DFT results

Crystal	System	Method	Remark	Transition level above valence band of amorphous Si3N4 (0/-1) [eV]	Transition level below conduction band of amorphous Si3N4 (0/-1) [eV]	Transition level above valence band of amorphous SiO2 (0/-1) [eV]	Transition level below conduction band of amorphous SiO2 (0/-1) [eV]	Transition level above valence band of amorphous Si3N4 (-1/-2) [eV]	Transition level below conduction band of amorphous Si3N4 (-1/-2) [eV]
O vacancy in the near-interface region of a SiO₂/Si₃N₄ heterostructure	0.4 Å deep in the a-SiO₂ layer measured from interface 1, bonded to 2 Si	HSE06	one site in one model; the carrier is trapped on other atoms nearby; this method missed its lab check	3.22	1.22	5.64	1.83	3.81	0.63